- rhombohedral HfIn$_{2}$MgO$_{6}$ in No. 146: r2SCAN electrons per atom (filled shells, O 2p) 5.0, band centre from the valence band top (filled shells, O 2p) -1.74 eV
- monoclinic LaAgCsBr$_{6}$ in No. 5: r²SCAN+rVV10 electrons per atom (filled shells, Cs 5p) 6.0, band centre from the valence band top (filled shells, Cs 5p) -7.01 eV, electrons per atom (filled shells, Ag 4d) 9.6, band centre from the valence band top (filled shells, Ag 4d) -3.40 eV, electrons per atom (filled shells, La 5d) 1.6, electrons per atom (filled shells, La 4f) 0.2